| Compound | Case | Method | Remark | Result |
|---|---|---|---|---|
| Al(hfac)(CH3)* → Al(CH3)* + hfac* on Rh(100) | hfac: hexafluoroacetylacetonate | harmonic transition-state theory on r²SCAN+rVV10//rev-vdW-DF2 | the same calculation in rev-vdW-DF2 missed its lab check on barriers | log10 of the forward rate constant in s⁻¹ at 200 °C 0.9; log10 of the forward rate constant in s⁻¹ at 300 °C 3.1; log10 of the forward rate constant in s⁻¹ at 400 °C 4.7; log₁₀(k_−1/s⁻¹), reverse step, per site with θ = 1 for each reacting adsorbate, T = 300 °C 7.6 |
| loss of one H atom from adsorbed HCOOH to the Mo(321) surface, leaving HCOO* and H*, at a N(CH3)2 precoverage of 3.6 per nm² | 1.11 nm² cell | harmonic transition-state theory on r²SCAN+rVV10//rev-vdW-DF2 | the same calculation in rev-vdW-DF2 missed its lab check on clean surfaces' barriers | log10 of the forward rate constant in s⁻¹ at 200 °C 9.8; log10 of the forward rate constant in s⁻¹ at 300 °C 10.4; log10 of the forward rate constant in s⁻¹ at 400 °C 10.8; log₁₀(k_−1/s⁻¹), reverse step, per site with θ = 1 for each reacting adsorbate, T = 300 °C -4.2 |
| the reaction CCHCCH(O)CH2CH2CC* → CCCH2CH2CH(C)O* + CHC* on Ir(100) | - | harmonic transition-state theory on r²SCAN+rVV10//rev-vdW-DF2 | the same calculation in rev-vdW-DF2 missed its lab check on barriers | log10 of the forward rate constant in s⁻¹ at 200 °C -1.2; log10 of the forward rate constant in s⁻¹ at 300 °C 1.3; log10 of the forward rate constant in s⁻¹ at 400 °C 3.2; log₁₀(k_−1/s⁻¹), reverse step, per site with θ = 1 for each reacting adsorbate, T = 300 °C 0.1 |
| the reaction Ru(cymene)(chd)* → Ru(cyclo[CH2CHCHCHCHCH])(cymene)* + H* on Ru(0001) precovered with 5.7 CO per nm² | 1.59 nm² cell, chd: 1,3-cyclohexadiene, cymene: p-cymene | harmonic transition-state theory on RPBE//rev-vdW-DF2 | may be too fast, as any rise to the separated fragments isn't counted; the reactant is unbound in this method, so this means little | log10 of the forward rate constant in s⁻¹ at 200 °C 11.0; log10 of the forward rate constant in s⁻¹ at 300 °C 11.5; log10 of the forward rate constant in s⁻¹ at 400 °C 11.8 |
| the reaction Al(N(CH3)2)2Cl* → Al(N(CH3)2)2* + Cl* on Al/Ru-terminated RuAl(110) | - | harmonic transition-state theory on r²SCAN+rVV10//rev-vdW-DF2 | the same calculation in rev-vdW-DF2 missed its lab check on barriers; the slab's lower magnetic state isn't used | log10 of the forward rate constant in s⁻¹ at 200 °C 9.0; log10 of the forward rate constant in s⁻¹ at 300 °C 9.8; log10 of the forward rate constant in s⁻¹ at 400 °C 10.2; log₁₀(k_−1/s⁻¹), reverse step, per site with θ = 1 for each reacting adsorbate, T = 300 °C 13.1; log10 of the reactive sticking probability at 300 °C 0.0 |